Computed values

formula & system & functional & remark & energy change on ligand uptake [eV] \\
\hline
surface-fluorinated monoclinic ZrO₂(1̄11) (F coverage: 18.0 atoms/nm²) & reaction ZrBr2* + F* + HBr(g) → ZrBr3* + HF(g) at a top Zr atom (originally bonded to already come out onto the surface, 6.4 Å from its site, and has 6 F), rebuilt surface structure, A_cell = 1.33 nm² & HSE06-D3(BJ)//r²SCAN+rVV10 & not checked against measurements; a state may be metastable; the surface has many rebuilt forms, and lower ones may exist; the surface is metastable, as it has a lower form & 0.11 \\
CuCl₂(001) & reaction Cu(PMe3)* + PMe3(g) → Cu(PMe3)2* at a top Cu atom (originally bonded to 4 Cl), simulation cell with a 1.67 nm² cross-section parallel to the surface & r²SCAN+rVV10 & not checked against measurements; a lower magnetic state may exist; a state may be metastable; a structure isn't fully relaxed; another spin state is close in energy; includes a change of distant moments; its electronic state is in doubt & -0.90 \\